Calculated properties

Q: What does SevenNet-l3i5+D3(BJ) (machine-learned potential) give for BaCdBiF (P4/nmm)?
A: The lowest optical-branch frequency at the BZ center (negative for an imaginary mode) is 28.11 cm^-1.

Task: estimate the r2SCAN+SOC result for Sc<sub>6</sub>SiS<sub>5</sub> (C2/m).
Answer: DOS within ~0.4 eV of E<sub>F</sub> 0.425 states/eV per atom

Task: estimate the r2SCAN+rVV10 result for the (10-10) Ti<sub>2</sub>CoGa<sub>3</sub> surface (P6<sub>3</sub>/mmc) (thickness t = 13.0 Å).
Answer: magnetic moment per atom 0.46 Bohr magnetons per atom

Q: What does BEEF-vdW give for the (10-10) surface of Mg4Rh2PtAu (R-3m) (3.8 Å film) (remark: doubtful)?
A: The DOS within ~0.2 eV of E<sub>F</sub> is 0.494 states/eV per atom.

Q: What does BEEF-vdW give for a Ge-for-Al substitution (Ge<sub>Al</sub>) in B2 CoAl (1 out of 16)?
A: The DOS within ~0.4 eV of E<sub>F</sub> is 0.594 states/eV per atom.

Q: What does SevenNet-l3i5 (machine-learned potential) give for MgZn3S2Te2 (Pmm2)?
A: The average volume per atom is 25.6 Å^3/atom.

Q: What does r²SCAN give for the (110) ordered Ba<sub>0.5</sub>Sr<sub>1.5</sub>Zn surface (C2/m) (thickness t = 4.3 Å)?
A: The work function Φ is 2.34 eV.

Q: What does PET-MAD-S 1.6 (machine-learned potential) give for the (100) LaPdGeN surface (P4/nmm) (thickness t = 3.9 Å)?
A: The surface energy σ is 0.96 J/m^2.

Q: What does r2SCAN+rVV10 give for In substituting for Ge (site 7 of 9) in Sn4Ge9Si3 (P1) (1 in 18) (remark: doubtful)?
A: The energy of substitution is 0.52 eV.

Task: estimate the GGA-PBEsol result for the (11-20) MgO surface (P6<sub>3</sub>mc) (thickness t = 8.1 Å).
Answer: E<sub>vac</sub> − E<sub>VBM</sub> 5.56 eV
In the lab, MgO (Fm-3m) shows an ionisation energy of 6.7 eV (MIES).

Q: What does r2SCAN+D3(BJ)+SOC give for a neutral P-on-Ga antisite in InGaPSb (I212121) (32-atom cell, from the pure elements) (remark: doubtful: it includes the strain energy of another functional's geometry)?
A: The E<sub>f</sub> is 2.34 eV.

Task: estimate the DD-RSH-CAM result for MgY<sub>2</sub>HfO<sub>6</sub> (R3).
Answer: calculated largest gap near E<sub>F</sub> 7.911 eV and calculated energy gap between occupied and unoccupied states 7.911 eV

Task: estimate the HSEsol result for a neutral Pt vacancy in Mo6PtAl (P-4m2) (32-atom cell).
Answer: DOS within ~0.4 eV of E<sub>F</sub> 0.558 states/eV per atom

Task: estimate the r2SCAN+rVV10 result for a neutral Ge-site vacancy (V<sub>Ge</sub>) (site 3 of 3) in Ti<sub>5</sub>Pt<sub>3</sub>Ni<sub>2</sub>Ge<sub>5</sub> (C2) (30-atom supercell).
Answer: calculated largest gap near E<sub>F</sub> 0.270 eV and calculated energy gap between occupied and unoccupied states 0.270 eV

Task: estimate the HSEsol result for the (100) CaCu<sub>2</sub>Zn<sub>2</sub> surface (I4/mmm) (thickness t = 4.1 Å).
Answer: work function Φ 3.55 eV

Q: What does MS-B86bl give for the (11-20) Cs<sub>3</sub>RbNa<sub>2</sub>As<sub>2</sub> surface (P3m1) (thickness t = 10.8 Å) (remark: doubtful: it includes the strain energy of another functional's geometry)?
A: The surface energy σ is 0.18 J/m^2.

Task: estimate the GGA-PBEsol result for NaCuF<sub>3</sub> (Pnma) (remark: doubtful: it relaxed to a cell whose proportions differ from the given one's by over 8%).
Answer: magnetic moment per atom 0.20 Bohr magnetons per atom

Task: estimate the PBEsol+SOC result for Ti substituting for Sc in ScVO4 (C2/c) (1 in 4).
Answer: total spin magnetic moment of the cell 0.954 μB, largest local magnetic moment (spin contribution) 0.737 μB and largest orbital moment magnitude on any atom 0.006 μB

Q: What does GGA-PBEsol give for TiNbCAs (P-6m2)?
A: The DOS within ~0.2 eV of E<sub>F</sub> is 0.331 states/eV per atom, the VRH shear modulus G is 127.6 GPa, the polycrystalline Young's modulus (Hill) is 317.0 GPa, the C<sub>11</sub> is 328.2 GPa, the C<sub>12</sub> is 126.5 GPa and the C<sub>13</sub> is 147.1 GPa.

Q: What does r²SCAN give for the (100) RhPt<sub>2</sub>B surface (Pmmn) (thickness t = 8.3 Å)?
A: The mean nearest-neighbor separation is 2.037 Å, the slab thickness between the outermost nuclei is 6.741 Å and the minimum distance between any two atoms is 1.924 Å.

Task: estimate the vdW-DF2 result for Cu substituting for Ag (3-fold site) in Ag5Bi2O6 (P-31m) (1 in 15) (remark: doubtful: it includes the strain energy of another functional's geometry).
Answer: energy of substitution -0.45 eV

Task: estimate the HISS result for a Bi-for-Sb substitution (Bi<sub>Sb</sub>) in pyrochlore Ca<sub>2</sub>Sb<sub>2</sub>O<sub>7</sub> (1 out of 8).
Answer: calculated energy gap between occupied and unoccupied states 1.639 eV

Task: estimate the SCAN result for a neutral Mg-site vacancy (V<sub>Mg</sub>) in CsRbMg<sub>2</sub>Sb<sub>2</sub> (P4mm) (24-atom supercell) (remark: doubtful: the moment doesn't fit the electron count, so bands are partly filled on this k-mesh).
Answer: total spin magnetic moment of the cell 1.5 μB and largest local magnetic moment (spin contribution) 0.151 μB

Task: estimate the HSE result for neutral Zn on the Cd site (Zn<sub>Cd</sub>) in ordered Cd<sub>0.5</sub>Zn<sub>0.5</sub>Te (P3m1) (36-atom supercell, elemental reference states).
Answer: E<sub>f</sub> -0.08 eV